Crystal & Symmetry & System & Method & Remark & Result \\
\hline
In3Ga4AlN8 & R3m & Ge substituting for In (site 2 of 3), 1 in 9 & HSE06 & doubtful & calculated largest gap near E$_{F}$ 0.822 eV \\
rhombohedral V$_{2}$GaC & R3m & (11$\bar{2}$0) face, 7.2-Å-thick slab & PBEsol & - & mean density of states in a window of roughly ±0.2 eV centred on E$_{F}$ 0.772 states/eV per atom \\
RhCo4 & I4/mmm & - & LDA & doubtful: it includes the strain energy of another functional's geometry & formation enthalpy 0.08 eV/atom \\
orthorhombic Y$_{2}$Pd$_{4}$GaSn$_{3}$ & C222 & Cu$_{Pd}$ (site 2 of 3), substitution level 1/12 & HSEsol & - & mean density of states in a window of roughly ±0.4 eV centred on E$_{F}$ 0.381 states/eV per atom \\
tetragonal ordered SrS$_{0.2}$Se$_{0.8}$ & I4/mmm & (1 0 0) face, 6.5-Å-thick slab & r2SCAN & - & ionization energy 3.83 eV \\
orthorhombic Sc$_{6}$Rh$_{5}$Ge & Immm & (0 0 1) face, 6.8-Å-thick slab & PBEsol & doubtful & mean density of states in a window of roughly ±0.2 eV centred on E$_{F}$ 0.471 states/eV per atom \\
tetragonal FeCoHfSi$_{2}$ & I$\bar{4}$m2 & - & r2SCAN & - & formation enthalpy -0.58 eV/atom \\
orthorhombic SrIn$_{5}$ & Cmmm & (1 0 0) face, 4.7-Å-thick slab & HSE06 & doubtful & mean density of states in a window of roughly ±0.2 eV centred on E$_{F}$ 0.511 states/eV per atom \\